Calculated properties

Langmuir–Hinshelwood step Me-amd* + O* → CH₃NC(CH₃)NCH₂* + OH* on Co(0001), Me-amd: N,N'-dimethylacetamidinate / rev-vdW-DF2 (remark: not checked against measurements) / reaction energy (each species adsorbed separately): 0.23 eV
low-cristobalite SiO₂(101) with 4.9 single silanol groups per square nanometre, reaction O-AlMe(OiPr)* + OH → O-Al(OH)(OiPr)* + Me (ligand's substitution by a radical; following O-H* + AlMe2(OiPr) → O-AlMe(OiPr)* + CH4; the grafted Al is bonded to one O and one OH of the surface), surface cell area 1.63 nm² / ωB97M-V//r²SCAN+rVV10 (remark: not checked against measurements) / reaction energy (from the separated reactants to the separated products): -1.94 eV / reaction energy (from the separated reactants to the adsorbed products, before desorption): -2.23 eV / desorption energy of the gaseous product: 0.29 eV
free-standing puckered GeSe ML with Si at one Ge site / dielectric-dependent range-separated hybrid r²SCAN (remark: such values missed their lab check) / transition level above valence band (+1/0): 0.30 eV / transition level below conduction band (+1/0): 2.36 eV / transition level relative to the vacuum level (+1/0): -5.22 eV
a-Na₂Si₂O₅, reaction Si-O + HF → Si-F + H-O of one molecule with one Si-O bond, at one 1.57 Å bond picked for a low transition state, with the attacked Si bonded to 4 O, and the leaving O to 1 Si and 3 Na at angles of 94°, 99° and 127° to the bond, with the molecule beside it, before it reacts / r²SCAN+rVV10 (remark: a learned potential made the glass; other bonds change too) / distance from the attacked Si to the leaving O: 1.57 Å / distance from the attacked Si to the molecule's F: 3.20 Å / distance from the molecule's F to the transferred H: 1.01 Å / distance from the leaving O to the transferred H: 2.81 Å
MgO(100), bare before modification, with each of 5.7 O per nm² replaced by 2 Br, reaction O(surface) + Br2(g) → 2 Br(surface) + 1/2 O2(g), surface unit cell of 1.41 nm² / r²SCAN+rVV10 (remark: not checked against measurements; a rebuilt layer, which a real surface needn't reach) / mean reaction energy (from zero up to this coverage): 0.52 eV
zinc-blende InSb (space group F-43m), Re on In's site / DFT-HSE06 / distance from the Re atom to its nearest neighbour, Sb (charge +1): 2.61 Å / displacement of the Re atom from the lattice site (charge +1): 0.06 Å
amorphous Ga-Zn oxide (Ga:Zn = 1:2), 13 O atoms (those within 4 Å of the defect) at an O vacancy (charge +2; the missing O was bonded to 1 Ga and 3 Zn; nearest metals Zn at 2.3 Å, Zn at 2.4 Å, Zn at 2.7 Å, Ga at 3.0 Å and Ga at 3.5 Å) / DFT-r2SCAN (remark: not checked against measurements; a learned potential made the glass; without the cell's charged background, about 0.2 eV higher per unit of positive charge) / mean initial-state O 1s binding-energy shift (relative to the same atoms without the defect): 0.09 eV
InAlP₂ in space group P-4m2 doped to 1.4×10²¹ cm⁻³ with C on the P sublattice (6.25% of sites), ordered alloy phase, periodic dopants in the neutral charge state, undoped r2SCAN lattice vectors, spin-orbit effects omitted / HSE06 on r²SCAN geometries (remark: this method missed its lab check) / optical effective mass (undoped host with as many holes in rigid bands): 0.667 m_e / unscreened plasma energy (undoped host with as many holes in rigid bands): 1.68 eV
clean Al(111), ordered monolayer of the sulfonic acid C12H26O3S (R-SO3H → RSO3* + ½ H2, R = dodecyl) / BEEF-vdW on rev-vdW-DF2 geometries (remark: this kind of calculation missed its lab check) / packing density with the lowest energy per molecule (out of 3.63, 4.15 and 4.84): 3.63 molecules/nm²
c-Si, Al_Si–Cᵢ pair, total magnetization (μB): 0 for q = +1, 1 for q = 0, metastable minimum for q = +1 / DFT-r2SCAN (remark: the same atoms are lower as another defect; one charge would lose its carrier to a band; such barriers missed their lab check, and real ones can be far lower) / classical capture barrier from the configuration-coordinate curves (hole capture at charge 0): 0.27 eV / Marcus capture barrier (hole capture at charge 0): 0.33 eV
elementary step cyclo[CCH₂CH₂CHCHCH₂CH₂CH]* → cyclo[CCCH₂CH₂CHCHCH₂CH₂]* + H* on the Ir(100) surface / harmonic transition-state theory on optB88-vdW//rev-vdW-DF2 (remark: the same calculation in rev-vdW-DF2 missed its lab check on barriers) / log10 of the forward rate constant in s⁻¹ (200 °C): 12.2 / log10 of the forward rate constant in s⁻¹ (300 °C): 12.4 / log10 of the forward rate constant in s⁻¹ (400 °C): 12.5 / log10 of the backward rate constant in s⁻¹ (300 °C, per site at unit coverages): 5.3
hexagonal La₂O₃ (space group P-3m1, No. 164), Zn_La defect, charge -2, spin 1/2, about Cs symmetry, nucleus: La with 7 O at 2.39 to 2.73 Å, 5.54 Å from the atom with the most spin / r²SCAN on HSE06 geometries (remark: this charge is never the stable one; the isotropic part lacks core polarization) / isotropic ¹³⁹La hyperfine coupling a: 27.6 MHz / axial ¹³⁹La hyperfine coupling b (A∥ = a + 2b): 0.98 MHz
Ti2CN (space group I41/amd), Be on Ti's site, an ordered alloy / RPBE on r²SCAN geometries (remark: not checked against measurements) / solution energy (against bulk Be and bulk Ti): 3.43 eV
the reaction SiH3CH3* → SiH2CH3* + H* on Si-terminated C54-TiSi2(111) precovered with 4.4 CH3CH(CH3)O per nm², 1.36 nm² cell / optB88-vdW//rev-vdW-DF2 (remark: the same calculation in rev-vdW-DF2 missed its lab check on clean surfaces' barriers; the layer has a lower arrangement that the search missed; the saddle has no imaginary mode on a rigid slab; the surface itself rearranges; counts from the reactant's rearranged layer; the top may be too high, as its layer is in a higher form than the reactant's; the search may have missed a lower arrangement of the layer; a reactant or product has no intact minimum) / energy of the transition state relative to the gas-phase reactant: 0.93 eV
CuCl (110) surface, ligand transfer Cl* + Ga(CH3)3 → CH3* + GaCl(CH3)2, which hands CH3 to a top Cu atom (originally bonded to 3 Cl), surface unit cell of 1.60 nm² / HSE06-D3(BJ)//r²SCAN+rVV10 (remark: not checked against measurements; other bonds change too; the whole slab distorted, so it may not be the real surface) / reaction energy (from the separated reactants to the adsorbed products, before desorption): -0.15 eV
H elimination from adsorbed SiH₂I₂ to adsorbed SiHI₂ on Si-terminated PtSi(011) (lattice axes b < a < c) carrying 10.1 F/nm², 1.58 nm² surface supercell / harmonic transition-state theory on rev-vdW-DF2 (remark: this method missed its lab check on clean surfaces' barriers; the layer has a lower arrangement that the search missed; the surface itself rearranges; counts from the reactant's rearranged layer; the top may be too high, as its layer is in a higher form than the reactant's; may include a further rebuilding of the surface; any barrier to entering the layer is left out) / log10 of the reaction probability per collision from the gas (300 °C, if the layer doesn't block it): -4.5